compound; space group; case; method; remark; result
Ca2CdTeO6; R3; -; DFT (PBEsol); doubtful; harmonic mean of the directional hole effective masses 2.564 m₀
tetragonal RuAl₂; #139; -0.75% [110] uniaxial strain; GAM; -; volume per atom 13.7 A^3/atom
gamma-Sr₂GeSe₄; -; -0.75% isotropic strain within the (001) plane; r2SCAN meta-GGA; -; "min. optical phonon freq. at Γ (imag. as negative) 37.25 cm⁻¹; average high-frequency dielectric constant 5.454; directionally averaged long-wavelength refractive index 2.335"
rhombohedral SrSbH; #160; -; PET-OMat-S (machine-learned potential); -; volume per atom 26.8 A^3/atom